## L12 Co3Pd
EAM (force field) results
remark: without LO-TO splitting
top optical phonon: 277 cm⁻¹

## Cu2 Fe1 Ni1 in P4mm, no. 99
PET-OMat-S (machine-learned potential) results
remark: without LO-TO splitting
top optical phonon: 277 cm⁻¹

## La1 Ru2 Sb2 in I4/mmm, no. 139
MACE-MPA-0 (machine-learned potential) results
remark: without LO-TO splitting
top optical phonon: 216 cm⁻¹

## Hf2VC3 in P-3m1
DFT (PBEsol) results
remark: without LO-TO splitting
top optical phonon: 669 cm⁻¹

## Fe2 Ir1 Zr3 in P4/mmm, no. 123
PET-OMat-S (machine-learned potential) results
remark: without LO-TO splitting
top optical phonon: 230 cm⁻¹

## In5 Pt1 Y3 in P-62m, no. 189
DFT (PBEsol) results
remark: without LO-TO splitting
top optical phonon: 171 cm⁻¹

## Ag3 Au2 in C2/m, no. 12
EAM (force field) results
remark: without LO-TO splitting
top optical phonon: 165 cm⁻¹

## Br4 Cs2 I2 Tc1 in I4/mmm, no. 139
PET-OMAD-S (machine-learned potential) results
remark: without LO-TO splitting
top optical phonon: 220 cm⁻¹